DFT results

We ran r2SCAN+SOC on MgCa₂AsN (P4/mmm) and found that its enthalpy of formation is -1.2 eV per atom.

When CdBa₃O₄ (Amm2) is calculated with SevenNet-0 (machine-learned potential), the enthalpy of formation is -2.1 eV per atom.

We ran vdW-DF-cx on LaCoAl6 (P4/mmm) (on the lattice of LaCoGa6) and found that its N(E) within ~0.2 eV of EF is 0.410 states/eV per atom.

We ran DFT (PBEsol) on SbInF₆ (R3̄) ((0001) biaxial strain, ε = -2.25%) and found that its calculated direct band gap is 3.360 eV.

When Ni₂Co₂Fe₃Mn (Amm2) is calculated with MEAM (force field), the GH is 57.96 GPa, the Young's modulus (Voigt–Reuss–Hill average) is 157.8 GPa, the VRH Poisson's ratio is 0.361, the longitudinal sound velocity vl (polycrystalline) is 5.682 km/s, the speed of sound (shear waves, polycrystal) is 2.647 km/s and the θD from the mean sound velocity is 393.3 K.

When AgV₅C₂ (Immm) is calculated with r2SCAN+SOC, the N(E) within ~0.2 eV of EF is 0.571 states/eV per atom.

We ran RS-DDH on orthorhombic SiS₂ and found that its calculated E_gap is 4.7 eV.

When CSe₂ (Pna2₁) is calculated with DFT-LDA, the calculated E_gap is 1.8 eV.

When MgHg₂STe₂ (I4̄m2) ((110) biaxial strain, ε = -1%) is calculated with PET-OMat-S (machine-learned potential), the average volume per atom is 32 Å³/atom.

We ran DFT-LDA on MnCrHf₂ (Fm3̄m) ([111] axis strained uniaxially by -3%) and found that its net spin moment is 0.5 Bohr magnetons per atom.

We ran mBEEF on Mg2Cd3Se5 (I-4m2) and found that its average volume per atom is 28 Å³/atom.

We ran r2SCAN meta-GGA on AlGa₄P₂As₃ (Imm2) ((010) biaxial strain, ε = -1.2%) and found that its longest Ga–X distance (X = first-shell neighbor) is 2.432 Å and its (010) out-of-plane strain is 0.670 %.

We ran rev-vdW-DF2+U on Au₂Na₂Rb₂SbP (Pm) and found that its electron effective mass m* is 0.19 mₑ.

When NiPt₅Fe₄ (P4/mmm) (at 3 gigapascals) is calculated with r2SCAN meta-GGA, the net spin moment is 1.5 Bohr magnetons per atom.

When V₂Ti₂C₃ (C2/m) is calculated with PET-MAD-S 1.6 (machine-learned potential), the lowest ω_opt(Γ) (< 0 if imaginary) is 220.6 1/cm.

When SnInO₃ (P3̄1m) ((0001) biaxial strain, ε = -2.4%) is calculated with r2SCAN meta-GGA, the (0001) out-of-plane strain is 2.410 %.

When Ga3PBi2 (P4/mmm) is calculated with DFT (PBEsol), the enthalpy of formation is 0.1 eV per atom.

We ran HSE06 hybrid DFT on ZrS (P4/nmm) ((110) biaxial strain, ε = -1.5%) and found that its calculated E_gap is 0.0 eV. As measured, unstrained ZrS (NaCl type, Fm-3m) has a band gap of 0 eV (a metal, no gap).

When GaPO4 (C2/m) is calculated with r2SCAN meta-GGA (remark: doubtful), the hole eff. mass (directional harmonic avg.) is 4.378 mₑ.

We ran DFT (PBEsol) on AuSnSb (F-43m) and found that its average Fermi velocity is 6.884 10⁵ m/s, its GH is 11.29 GPa, its Young's modulus (Voigt–Reuss–Hill average) is 32.35 GPa, its elastic modulus C11 is 112.2 GPa, its elastic modulus C12 is 63.62 GPa and its elastic modulus C44 is 6.38 GPa.

We ran DFT-LDA on AlB₄N₅ (I4̄m2) and found that its orientationally averaged electronic relative permittivity εr,∞ is 4.709, its mean long-wavelength refractive index is 2.170 and its ne − no is 0.003.

When Cs2CeBr6 (P-3m1) (on the lattice of Cs2CeCl6) is calculated with r2SCAN meta-GGA, the GH is 12.57 GPa, the Young's modulus (Voigt–Reuss–Hill average) is 33.09 GPa, the elastic modulus C11 is 48.53 GPa, the elastic modulus C12 is 22.05 GPa and the elastic modulus C13 is 19.95 GPa.

We ran rev-vdW-DF2 on PO₂ (Im3̄) (remark: doubtful) and found that its electron effective mass m* is 7.01 mₑ.

When InCuSrS₃ (Cmcm) ([001] axis strained uniaxially by -1.5%) is calculated with DFT (PBEsol), the calculated direct band gap is 0.562 eV.